Relaxed structures from a DFT study of these cases:
- the reaction Co(CF3COO)* + CF3COOH(g) → Co(CF3COO)2* + H* (on O) at a top Co atom (originally bonded to 5 O) on bare CoO(100)
- the reaction Co(CF3COO)2* + 2 H* (on O) → Co vacancy holding 2 H + Co(CF3COO)2(g) at a top Co atom (originally bonded to 5 O) on bare CoO(100)
- the reaction Co* + 2 CF3COOH(g) → Co vacancy holding 2 H + Co(CF3COO)2(g) at a top Co atom (originally bonded to 5 O) on bare CoO(100)
- the etch reaction CoO(s) + 2 CF3COOH(g) → Co(CF3COO)2(g) + H2O(g) of bulk CoO (Fm-3m)
- a top Co atom (originally bonded to 5 O) carrying 1 CF3COO (the surface has 1 H on its O atoms) on bare CoO(100)
- a top Co atom (originally bonded to 5 O) carrying 2 CF3COO (the surface has 2 H on its O atoms) on bare CoO(100)

They can include metastable forms and reference structures, such as a clean host or a free molecule. Learned potentials proposed many of the starting structures, and made any amorphous part.

A slab (4 C, 64 Co, 6 F, 2 H and 68 O atoms), relaxed in r2SCAN+rVV10 with the first 32 atoms held:
144
Lattice="11.9444 0 0 2.9861 11.9028 0 0 0 25" pbc="T T F"
Co 1.493 1.45 6.023
Co 4.479 1.45 6.024
Co 7.465 1.45 6.023
Co 10.451 1.45 6.024
O 2.986 2.96 6
O 5.972 2.96 6
O 8.958 2.96 6
O 11.944 2.96 6
Co 1.493 4.425 6.023
Co 4.479 4.425 6.024
Co 7.465 4.425 6.024
Co 10.452 4.425 6.024
O 2.986 5.935 6
O 5.972 5.935 6
O 8.958 5.935 6
O 11.944 5.935 6
Co 4.479 7.401 6.023
Co 7.465 7.401 6.024
Co 10.451 7.401 6.024
Co 13.438 7.401 6.024
O 2.986 8.911 6
O 5.972 8.911 6
O 8.958 8.911 6
O 11.944 8.911 6
Co 4.479 10.377 6.023
Co 7.465 10.377 6.024
Co 10.451 10.377 6.023
Co 13.438 10.377 6.024
O 2.986 11.887 6
O 5.972 11.887 6
O 8.958 11.887 6
O 11.944 11.887 6
Co 2.982 0.023 8.098
Co 5.968 0.028 8.1
Co 8.964 0.026 8.101
Co 11.944 0.021 8.1
O 1.491 1.514 8.124
O 4.478 1.524 8.124
O 7.461 1.52 8.123
O 10.457 1.515 8.123
Co 2.982 3.001 8.102
Co 5.966 3.002 8.12
Co 8.959 2.995 8.098
Co 11.951 2.999 8.11
O 1.485 4.48 8.1
O 4.486 4.479 8.133
O 7.464 4.488 8.122
O 10.452 4.482 8.118
Co 2.987 5.973 8.09
Co 5.962 5.978 8.091
Co 8.965 5.97 8.095
Co 11.952 5.966 8.091
O 4.473 7.477 8.128
O 7.47 7.462 8.106
O 10.466 7.463 8.114
O 13.436 7.483 8.107
Co 2.992 8.944 8.124
Co 5.961 8.944 8.106
Co 8.962 8.961 8.081
Co 11.949 8.956 8.099
O 4.464 10.435 8.127
O 7.459 10.442 8.109
O 10.46 10.448 8.11
O 13.447 10.43 8.133
O 2.955 5.986 10.138
O 2.998 0.029 10.187
O 5.967 0.044 10.205
O 8.955 0.024 10.203
O 11.935 0.017 10.203
Co 1.486 1.51 10.233
Co 4.474 1.536 10.231
Co 7.454 1.532 10.23
Co 10.459 1.512 10.223
O 2.943 3.022 10.233
O 8.977 2.984 10.213
O 11.973 3.044 10.246
Co 1.543 4.526 10.242
Co 7.473 4.477 10.207
Co 10.45 4.476 10.228
O 11.968 5.932 10.205
O 5.976 5.987 10.182
O 8.992 5.98 10.188
Co 7.495 7.499 10.175
Co 10.436 7.496 10.193
Co 13.444 7.452 10.201
O 5.961 8.939 10.202
O 11.948 8.937 10.228
O 8.969 8.995 10.17
Co 4.484 10.431 10.229
Co 13.441 10.43 10.24
Co 7.457 10.452 10.215
Co 10.449 10.469 10.209
O 5.953 3.025 10.263
Co 4.429 4.527 10.255
Co 4.441 7.426 10.297
O 2.985 8.929 10.331
Co 11.657 6.001 12.188
Co 6.171 6.06 12.161
O 7.527 7.551 12.243
Co 2.975 0.067 12.302
Co 5.96 0.096 12.31
Co 8.945 0.087 12.306
Co 11.947 0.053 12.302
O 1.474 1.48 12.296
O 4.451 1.506 12.334
O 10.431 1.517 12.328
O 7.47 1.555 12.326
Co 3.065 2.989 12.324
Co 8.918 3.036 12.34
O 4.506 4.45 12.323
O 7.549 4.565 12.262
Co 8.961 6.058 12.336
O 13.156 7.363 12.284
O 10.394 7.59 12.296
Co 6.008 9.029 12.319
Co 8.948 9.052 12.289
Co 11.866 9.099 12.314
O 4.521 10.496 12.312
O 7.474 10.483 12.317
O 10.428 10.534 12.324
O 13.427 10.466 12.318
Co 11.844 2.945 12.358
Co 5.981 3.006 12.438
O 10.425 4.49 12.357
O 4.617 7.523 12.39
Co 3.044 9.08 12.425
O 1.444 4.249 12.589
H 2.004 6.893 12.575
H 1.568 4.751 13.409
Co 4.209 5.952 13.521
O 2.697 8.553 14.406
O 6.105 3.452 14.509
O 5.943 5.709 14.549
O 2.592 6.306 14.582
C 6.527 4.596 14.716
F 8.605 5.831 14.815
C 2.166 7.489 14.752
F 8.731 3.664 14.896
F 12.053 8.667 15.014
F 11.964 6.505 15.135
C 7.974 4.719 15.265
C 12.722 7.576 15.433
F 7.978 4.773 16.597
F 12.834 7.648 16.761

A slab (4 C, 64 Co, 6 F, 2 H and 68 O atoms), relaxed in r2SCAN+rVV10 with the first 32 atoms held:
144
Lattice="11.9444 0 0 2.9861 11.9028 0 0 0 25" pbc="T T F"
Co 1.493 1.45 6.023
Co 4.479 1.45 6.024
Co 7.465 1.45 6.023
Co 10.451 1.45 6.024
O 2.986 2.96 6
O 5.972 2.96 6
O 8.958 2.96 6
O 11.944 2.96 6
Co 1.493 4.425 6.023
Co 4.479 4.425 6.024
Co 7.465 4.425 6.024
Co 10.452 4.425 6.024
O 2.986 5.935 6
O 5.972 5.935 6
O 8.958 5.935 6
O 11.944 5.935 6
Co 4.479 7.401 6.023
Co 7.465 7.401 6.024
Co 10.451 7.401 6.024
Co 13.438 7.401 6.024
O 2.986 8.911 6
O 5.972 8.911 6
O 8.958 8.911 6
O 11.944 8.911 6
Co 4.479 10.377 6.023
Co 7.465 10.377 6.024
Co 10.451 10.377 6.023
Co 13.438 10.377 6.024
O 2.986 11.887 6
O 5.972 11.887 6
O 8.958 11.887 6
O 11.944 11.887 6
Co 2.982 0.023 8.096
Co 5.976 0.025 8.093
Co 8.956 0.026 8.097
Co 11.937 0.022 8.094
O 1.491 1.514 8.121
O 4.475 1.522 8.123
O 7.462 1.518 8.113
O 10.456 1.519 8.118
Co 2.982 3.007 8.106
Co 5.968 3.005 8.116
Co 8.958 3.001 8.094
Co 11.951 3.007 8.106
O 1.487 4.478 8.131
O 4.478 4.48 8.135
O 7.465 4.488 8.113
O 10.459 4.495 8.122
Co 2.978 5.968 8.095
Co 5.97 5.968 8.094
Co 8.963 5.973 8.097
Co 11.962 5.975 8.109
O 4.476 7.485 8.099
O 7.471 7.464 8.109
O 10.467 7.461 8.126
O 13.438 7.481 8.114
Co 2.971 8.949 8.113
Co 8.963 8.946 8.092
Co 11.952 8.942 8.115
Co 5.973 8.95 8.092
O 4.461 10.43 8.124
O 7.462 10.441 8.108
O 10.459 10.432 8.116
O 13.435 10.437 8.126
O 2.97 6 10.143
O 2.987 0.031 10.187
O 5.985 0.022 10.189
O 8.945 0.03 10.199
O 11.929 0.012 10.195
Co 1.474 1.505 10.212
Co 4.496 1.521 10.213
Co 7.453 1.531 10.221
Co 10.449 1.525 10.214
O 5.968 3.023 10.247
O 8.964 2.995 10.194
O 11.965 3.028 10.223
Co 7.466 4.482 10.22
Co 10.463 4.491 10.219
O 5.987 5.988 10.184
O 8.974 5.968 10.193
O 11.98 6.007 10.243
Co 4.459 7.454 10.168
Co 7.464 7.467 10.206
Co 10.45 7.473 10.23
O 5.961 8.945 10.2
O 8.949 8.954 10.19
Co 4.476 10.438 10.212
Co 10.451 10.444 10.211
Co 13.414 10.448 10.231
Co 7.474 10.456 10.198
O 2.969 3.016 10.251
Co 1.537 4.531 10.301
Co 4.452 4.532 10.268
Co 13.474 7.447 10.274
O 2.947 8.944 10.312
O 11.963 8.932 10.251
Co 2.921 2.738 12.245
O 4.548 7.476 12.245
Co 5.982 0.074 12.316
Co 8.93 0.126 12.303
Co 11.879 0.095 12.289
O 1.408 1.445 12.289
O 4.47 1.44 12.282
O 7.46 1.547 12.318
O 10.423 1.583 12.318
Co 11.885 3.028 12.344
Co 8.945 3.066 12.296
O 4.589 4.544 12.31
O 7.524 4.532 12.311
O 10.426 4.522 12.327
Co 11.857 5.945 12.281
Co 6.054 5.976 12.279
Co 8.922 6.045 12.306
O 7.428 7.515 12.316
O 10.37 7.506 12.315
Co 8.95 8.995 12.292
Co 6.068 9.063 12.272
Co 11.828 9.099 12.349
O 4.538 10.454 12.279
O 7.514 10.468 12.302
O 10.425 10.499 12.32
O 13.391 10.566 12.337
Co 5.97 11.898 12.316
Co 5.998 3.04 12.439
H 3.798 6.883 12.394
Co 2.97 9.204 12.384
O 1.412 4.421 12.462
O 13.163 7.576 12.476
H 13.615 7.32 13.301
Co 3.052 4.862 13.451
O 3.255 3.082 14.422
O 3.208 8.743 14.409
O 5.514 2.939 14.526
O 2.839 6.543 14.455
C 4.37 2.511 14.677
C 3.53 7.582 14.687
F 3.142 0.431 14.769
F 5.473 6.215 14.934
F 5.298 0.329 15.006
F 5.747 8.36 15.112
C 4.221 1.085 15.271
C 4.899 7.359 15.373
F 4.069 1.137 16.596
F 4.759 7.259 16.696

A slab (4 C, 64 Co, 6 F, 2 H and 68 O atoms), relaxed in r2SCAN+rVV10 with the first 32 atoms held:
144
Lattice="11.9444 0 0 2.9861 11.9028 0 0 0 25" pbc="T T F"
Co 1.493 1.45 6.023
Co 4.479 1.45 6.024
Co 7.465 1.45 6.023
Co 10.451 1.45 6.024
O 2.986 2.96 6
O 5.972 2.96 6
O 8.958 2.96 6
O 11.944 2.96 6
Co 1.493 4.425 6.023
Co 4.479 4.425 6.024
Co 7.465 4.425 6.024
Co 10.452 4.425 6.024
O 2.986 5.935 6
O 5.972 5.935 6
O 8.958 5.935 6
O 11.944 5.935 6
Co 4.479 7.401 6.023
Co 7.465 7.401 6.024
Co 10.451 7.401 6.024
Co 13.438 7.401 6.024
O 2.986 8.911 6
O 5.972 8.911 6
O 8.958 8.911 6
O 11.944 8.911 6
Co 4.479 10.377 6.023
Co 7.465 10.377 6.024
Co 10.451 10.377 6.023
Co 13.438 10.377 6.024
O 2.986 11.887 6
O 5.972 11.887 6
O 8.958 11.887 6
O 11.944 11.887 6
Co 2.984 0.027 8.093
Co 5.974 0.021 8.094
Co 8.95 0.029 8.092
Co 11.933 0.023 8.091
O 1.492 1.519 8.126
O 4.477 1.525 8.124
O 7.46 1.516 8.116
O 10.453 1.521 8.118
Co 2.986 3.01 8.112
Co 5.971 3.008 8.117
Co 8.957 3.002 8.097
Co 11.952 3.007 8.106
O 1.492 4.478 8.135
O 4.478 4.477 8.141
O 7.467 4.486 8.117
O 10.461 4.496 8.125
Co 2.985 5.97 8.092
Co 5.974 5.971 8.105
Co 8.963 5.973 8.1
Co 11.96 5.97 8.11
O 4.488 7.48 8.101
O 7.478 7.467 8.113
O 10.467 7.459 8.13
O 13.426 7.47 8.101
Co 2.971 8.945 8.089
Co 5.971 8.947 8.098
Co 8.96 8.942 8.095
Co 11.949 8.939 8.111
O 4.466 10.442 8.111
O 7.459 10.439 8.112
O 10.456 10.427 8.121
O 13.421 10.443 8.108
O 2.976 6.014 10.14
O 2.985 0.047 10.186
O 5.982 0.006 10.187
O 8.944 0.024 10.202
O 11.915 0.009 10.19
Co 1.479 1.508 10.216
Co 4.504 1.52 10.21
Co 7.454 1.524 10.222
Co 10.451 1.523 10.215
O 8.967 2.992 10.2
O 11.974 3.022 10.221
Co 7.463 4.495 10.234
Co 10.472 4.486 10.224
O 5.996 6.009 10.193
O 8.983 5.957 10.202
Co 4.456 7.442 10.199
Co 7.441 7.454 10.219
Co 10.456 7.467 10.233
O 8.939 8.935 10.197
O 2.912 8.954 10.192
O 5.932 8.961 10.207
Co 7.46 10.446 10.205
Co 10.448 10.432 10.211
Co 4.478 10.456 10.188
Co 13.393 10.459 10.205
O 2.988 3.032 10.276
O 5.981 3.02 10.258
Co 1.547 4.533 10.301
Co 4.483 4.557 10.275
O 11.984 6.008 10.257
Co 13.475 7.437 10.251
O 11.971 8.921 10.26
Co 2.909 2.678 12.239
Co 2.947 9.223 12.207
Co 5.984 0.047 12.311
Co 8.929 0.112 12.303
Co 11.895 0.077 12.307
O 4.482 1.407 12.272
O 1.383 1.457 12.291
O 7.46 1.524 12.315
O 10.429 1.56 12.324
Co 8.975 3.04 12.303
Co 11.895 3.022 12.347
O 7.578 4.493 12.325
O 10.459 4.516 12.337
O 4.665 4.619 12.291
Co 11.91 5.929 12.31
Co 8.966 6.031 12.286
O 7.416 7.474 12.312
O 10.387 7.504 12.326
O 4.348 7.788 12.268
Co 6.065 9.003 12.299
Co 8.956 8.976 12.283
O 7.497 10.427 12.309
O 4.502 10.512 12.263
O 10.429 10.482 12.312
Co 5.98 11.871 12.319
Co 6.009 3.028 12.416
Co 11.84 9.074 12.357
O 13.391 10.526 12.358
O 1.427 4.429 12.455
Co 6.167 5.906 12.578
H 4.003 6.933 12.557
O 13.198 7.551 12.551
Co 3.093 4.845 13.382
H 13.709 7.389 13.359
O 3.256 3.043 14.349
O 5.513 2.888 14.48
O 5.553 6.456 14.508
C 4.365 2.473 14.637
O 3.292 6.406 14.559
F 3.126 0.405 14.76
C 4.437 6.909 14.788
F 5.275 0.301 15.052
F 3.306 9 15.054
F 5.471 9.028 15.136
C 4.198 1.067 15.272
C 4.39 8.303 15.461
F 4.012 1.156 16.59
F 4.337 8.206 16.791

A molecule (4 C, 1 Co, 6 F and 4 O atoms, net moment 3 μB), relaxed in r2SCAN+rVV10:
15
pbc="F F F"
Co 0.029 -0.021 0.014
O -0.307 -1.873 0.716
C -1.518 -1.533 0.811
C -2.534 -2.57 1.322
F -2.091 -3.132 2.448
F -2.683 -3.528 0.398
F -3.718 -2.016 1.556
O -1.901 -0.38 0.481
O 0.97 0.744 -1.593
C 1.549 1.519 -0.784
C 2.515 2.585 -1.329
F 1.801 3.655 -1.709
F 3.182 2.125 -2.385
F 3.387 2.965 -0.4
O 1.319 1.462 0.454

A molecule (4 C, 1 Co, 6 F and 4 O atoms, net moment 3 μB), relaxed in r2SCAN+rVV10:
15
pbc="F F F"
Co -0.021 0.018 0.009
O 0.144 1.411 -1.456
C 1.188 1.8 -0.87
C 2.01 2.971 -1.434
F 3.231 2.538 -1.773
F 1.434 3.5 -2.508
F 2.143 3.923 -0.505
O 1.584 1.237 0.185
O -1.629 -1.2 -0.169
C -1.231 -1.766 0.884
C -1.999 -2.981 1.427
F -1.844 -3.1 2.743
F -3.299 -2.887 1.154
F -1.521 -4.09 0.841
O -0.189 -1.373 1.472
